## Ni2 O8 Sr1 V2 (space group I41cd), temperature: 600 K
r2SCAN+U results
lattice thermal conductivity κL: 1.4 W/m·K
lattice thermal conductivity κ_pure of isotopically pure material: 1.4 W/m·K
phonon thermal conductivity κph in grains of size 100 nm: 1.3 W/m·K
lattice thermal diffusivity αL: 0.45 mm²/s
volumetric heat capacity at constant volume: 3.19 MJ/(m³ K)
heat-capacity-weighted relative anharmonic linewidth (% of phonon frequency): 5.5

## itsiite (Ba2CaSi4B2O14), temperature: 600 K
r2SCAN results
a-axis lattice thermal conductivity: 1.6 W/m·K
κL along b: 1.6 W/m·K
κL,c: 1.2 W/m·K

## Ba4 Ge1 P4 (space group P-43n), temperature: 600 K
r2SCAN+rVV10 results
lattice thermal conductivity κL: 1.3 W/m·K
lattice thermal conductivity κ_pure of isotopically pure material: 1.3 W/m·K
phonon thermal conductivity κph in grains of size 100 nm: 0.89 W/m·K
lattice thermal diffusivity αL: 0.97 mm²/s
volumetric heat capacity at constant volume: 1.31 MJ/(m³ K)
heat-capacity-weighted relative anharmonic linewidth (% of phonon frequency): 5.5

## Au1 S3 Sn1 Y1 (space group Pnma), temperature: 300 K
r2SCAN results
a-axis lattice thermal conductivity: 0.94 W/m·K
κL along b: 1.8 W/m·K
κL,c: 1.0 W/m·K

## SrMg2WN4 (space group Pmn21), at 300 K
r2SCAN results
a-axis lattice thermal conductivity: 13 W/m·K
κL along b: 6.4 W/m·K
κL,c: 8.7 W/m·K

## Ba2RuO2Se2 (space group C2/m), at 300 K
r2SCAN results
lattice thermal conductivity κL: 4.4 W/m·K
lattice thermal conductivity κ_pure of isotopically pure material: 4.5 W/m·K
phonon thermal conductivity κph in grains of size 100 nm: 3.1 W/m·K
lattice thermal diffusivity αL: 2.6 mm²/s
volumetric heat capacity at constant volume: 1.68 MJ/(m³ K)
heat-capacity-weighted relative anharmonic linewidth (% of phonon frequency): 1.5

## corundum-type Co4Nb2O9, temperature: 300 K
r2SCAN+U results
lattice thermal conductivity κL: 4.5 W/m·K
lattice thermal conductivity κ_pure of isotopically pure material: 4.5 W/m·K
phonon thermal conductivity κph in grains of size 100 nm: 3.3 W/m·K
lattice thermal diffusivity αL: 1.5 mm²/s
volumetric heat capacity at constant volume: 2.98 MJ/(m³ K)
heat-capacity-weighted relative anharmonic linewidth (% of phonon frequency): 3.3

## CsYCdSe3 (space group Cmcm), at 600 K
r2SCAN+rVV10 results
lattice thermal conductivity κL: 0.70 W/m·K
lattice thermal conductivity κ_pure of isotopically pure material: 0.70 W/m·K
phonon thermal conductivity κph in grains of size 100 nm: 0.62 W/m·K
lattice thermal diffusivity αL: 0.53 mm²/s
volumetric heat capacity at constant volume: 1.32 MJ/(m³ K)
heat-capacity-weighted relative anharmonic linewidth (% of phonon frequency): 4.7

## La1 O6 Pt1 Sr2 (space group P21/c), temperature: 600 K
r2SCAN results
lattice thermal conductivity κL: 1.4 W/m·K
lattice thermal conductivity κ_pure of isotopically pure material: 1.4 W/m·K
phonon thermal conductivity κph in grains of size 100 nm: 1.2 W/m·K
lattice thermal diffusivity αL: 0.51 mm²/s
volumetric heat capacity at constant volume: 2.66 MJ/(m³ K)
heat-capacity-weighted relative anharmonic linewidth (% of phonon frequency): 7.7

## Ga3 In1 Sb4 (space group P-43m), temperature: 600 K
r2SCAN+rVV10 results
lattice thermal conductivity κL: 7.3 W/m·K
lattice thermal conductivity κ_pure of isotopically pure material: 7.3 W/m·K
phonon thermal conductivity κph in grains of size 100 nm: 3.8 W/m·K
lattice thermal diffusivity αL: 5.3 mm²/s
volumetric heat capacity at constant volume: 1.37 MJ/(m³ K)
heat-capacity-weighted relative anharmonic linewidth (% of phonon frequency): 1.5

## Ca1 Cu1 N1 (space group P42/mmc), temperature: 600 K
r2SCAN results
lattice thermal conductivity κL: 5.0 W/m·K
lattice thermal conductivity κ_pure of isotopically pure material: 5.1 W/m·K
phonon thermal conductivity κph in grains of size 100 nm: 4.4 W/m·K
lattice thermal diffusivity αL: 1.9 mm²/s
volumetric heat capacity at constant volume: 2.60 MJ/(m³ K)
heat-capacity-weighted relative anharmonic linewidth (% of phonon frequency): 4.0

## BaSbF7 (space group P-1), at 300 K
r2SCAN results
lattice thermal conductivity κL: 0.70 W/m·K
lattice thermal conductivity κ_pure of isotopically pure material: 0.70 W/m·K
phonon thermal conductivity κph in grains of size 100 nm: 0.67 W/m·K
lattice thermal diffusivity αL: 0.30 mm²/s
volumetric heat capacity at constant volume: 2.33 MJ/(m³ K)
heat-capacity-weighted relative anharmonic linewidth (% of phonon frequency): 5.6

## Au2 Ba1 Ge1 S1 Se3 (space group P1), temperature: 300 K
r2SCAN+rVV10 results
lattice thermal conductivity κL: 0.93 W/m·K
lattice thermal conductivity κ_pure of isotopically pure material: 0.93 W/m·K
phonon thermal conductivity κph in grains of size 100 nm: 0.74 W/m·K
lattice thermal diffusivity αL: 0.63 mm²/s
volumetric heat capacity at constant volume: 1.47 MJ/(m³ K)
heat-capacity-weighted relative anharmonic linewidth (% of phonon frequency): 3.3

## FeSnSbO6 (space group P42nm), at 600 K
r2SCAN+U results
lattice thermal conductivity κL: 11 W/m·K
lattice thermal conductivity κ_pure of isotopically pure material: 11 W/m·K
phonon thermal conductivity κph in grains of size 100 nm: 7.3 W/m·K
lattice thermal diffusivity αL: 3.2 mm²/s
volumetric heat capacity at constant volume: 3.32 MJ/(m³ K)
heat-capacity-weighted relative anharmonic linewidth (% of phonon frequency): 2.4

## As1 Ge1 Te1 (space group Pnna), temperature: 300 K
r2SCAN+rVV10 results
a-axis lattice thermal conductivity: 3.3 W/m·K
κL along b: 3.0 W/m·K
κL,c: 0.57 W/m·K

## In2 O9 Sc4 (space group P-3c1), temperature: 600 K
r2SCAN results
a-axis lattice thermal conductivity: 4.6 W/m·K
κL along b: 4.6 W/m·K
κL,c: 4.7 W/m·K

## AlBS3 (space group Cmc21), at 600 K
r2SCAN+rVV10 results
a-axis lattice thermal conductivity: 13 W/m·K
κL along b: 1.3 W/m·K
κL,c: 12 W/m·K

## Ho2O3 (space group C2/m), at 300 K
r2SCAN results
lattice thermal conductivity κL: 4.2 W/m·K
lattice thermal conductivity κ_pure of isotopically pure material: 4.2 W/m·K
phonon thermal conductivity κph in grains of size 100 nm: 3.0 W/m·K
lattice thermal diffusivity αL: 1.7 mm²/s
volumetric heat capacity at constant volume: 2.52 MJ/(m³ K)
heat-capacity-weighted relative anharmonic linewidth (% of phonon frequency): 3.5

## Cr1 O3 V1 (space group R-3), temperature: 300 K
r2SCAN+U results
lattice thermal conductivity κL: 34 W/m·K
lattice thermal conductivity κ_pure of isotopically pure material: 34 W/m·K
phonon thermal conductivity κph in grains of size 100 nm: 18 W/m·K
lattice thermal diffusivity αL: 11 mm²/s
volumetric heat capacity at constant volume: 3.04 MJ/(m³ K)
heat-capacity-weighted relative anharmonic linewidth (% of phonon frequency): 0.63

## Cd2SeS (space group P-4m2), at 300 K
r2SCAN+rVV10 results
a-axis lattice thermal conductivity: 6.9 W/m·K
κL along b: 6.9 W/m·K
κL,c: 6.7 W/m·K

## Y4Ga2O9 (space group P21/c), at 600 K
r2SCAN results
a-axis lattice thermal conductivity: 1.8 W/m·K
κL along b: 1.7 W/m·K
κL,c: 1.6 W/m·K

## SrNiP2O7 (space group P21/c), at 600 K
r2SCAN+U results
a-axis lattice thermal conductivity: 1.5 W/m·K
κL along b: 1.7 W/m·K
κL,c: 1.5 W/m·K

## Bi2 Mn1 O6 Zn1 (space group R3), temperature: 300 K
r2SCAN+U results
a-axis lattice thermal conductivity: 2.8 W/m·K
κL along b: 2.8 W/m·K
κL,c: 3.0 W/m·K

## In1 O6 Rh1 Sr3 (space group R-3c), temperature: 600 K
r2SCAN results
lattice thermal conductivity κL: 2.9 W/m·K
lattice thermal conductivity κ_pure of isotopically pure material: 2.9 W/m·K
phonon thermal conductivity κph in grains of size 100 nm: 2.4 W/m·K
lattice thermal diffusivity αL: 1.0 mm²/s
volumetric heat capacity at constant volume: 2.83 MJ/(m³ K)
heat-capacity-weighted relative anharmonic linewidth (% of phonon frequency): 4.1

## Cu3 Se1 Ta1 Te3 (space group R3m), temperature: 600 K
r2SCAN+rVV10 results
a-axis lattice thermal conductivity: 2.3 W/m·K
κL along b: 2.3 W/m·K
κL,c: 2.3 W/m·K

## tetragonal bismuthyl bromide (space group P4/nmm), temperature: 600 K
r2SCAN+rVV10 results
lattice thermal conductivity κL: 1.7 W/m·K
lattice thermal conductivity κ_pure of isotopically pure material: 1.7 W/m·K
phonon thermal conductivity κph in grains of size 100 nm: 1.5 W/m·K
lattice thermal diffusivity αL: 0.88 mm²/s
volumetric heat capacity at constant volume: 1.93 MJ/(m³ K)
heat-capacity-weighted relative anharmonic linewidth (% of phonon frequency): 7.7

## NaCa2IO6 (space group P21/c), at 600 K
r2SCAN results
lattice thermal conductivity κL: 1.6 W/m·K
lattice thermal conductivity κ_pure of isotopically pure material: 1.6 W/m·K
phonon thermal conductivity κph in grains of size 100 nm: 1.5 W/m·K
lattice thermal diffusivity αL: 0.52 mm²/s
volumetric heat capacity at constant volume: 3.03 MJ/(m³ K)
heat-capacity-weighted relative anharmonic linewidth (% of phonon frequency): 7.0

## GeO (space group Pca21), at 300 K
r2SCAN+rVV10 results
a-axis lattice thermal conductivity: 11 W/m·K
κL along b: 3.7 W/m·K
κL,c: 22 W/m·K

## tapiolite-(Mn) (manganese(II) tantalate), temperature: 600 K
r2SCAN+U results
a-axis lattice thermal conductivity: 3.4 W/m·K
κL along b: 3.4 W/m·K
κL,c: 3.1 W/m·K

## Mg1 O6 Si2 Zn1 (space group C2/c), temperature: 600 K
r2SCAN results
a-axis lattice thermal conductivity: 2.8 W/m·K
κL along b: 2.8 W/m·K
κL,c: 5.3 W/m·K

## Cs3 Ga1 Se3 (space group P21/c), temperature: 300 K
r2SCAN+rVV10 results
a-axis lattice thermal conductivity: 0.29 W/m·K
κL along b: 0.25 W/m·K
κL,c: 0.28 W/m·K

## Ge2 K2 O7 Zr1 (space group C2/c), temperature: 300 K
r2SCAN results
lattice thermal conductivity κL: 2.1 W/m·K
lattice thermal conductivity κ_pure of isotopically pure material: 2.1 W/m·K
phonon thermal conductivity κph in grains of size 100 nm: 1.9 W/m·K
lattice thermal diffusivity αL: 0.95 mm²/s
volumetric heat capacity at constant volume: 2.22 MJ/(m³ K)
heat-capacity-weighted relative anharmonic linewidth (% of phonon frequency): 3.1